Computed values

According to rev-vdW-DF2, the band of the Si-O stretch of OH bonded to Si (mixed with the bend of OH bonded to Si; motion of the slab's own bonds; the lower in wavenumber of 2 such; 2 modes per cell) at the reacting site before the step O-SiMe3* + SiH(NMe2)3 → O-SiH(NMe2)2* + SiMe3(NMe2) (earlier: SiMe3(NMe2) binds at O-H and loses NMe2 as HNMe2) on α-cristobalite SiO2(101) with 4.9 single silanols per nm² (1.6 nm² cell) has an average length of the stretching bonds of 1.645 Å.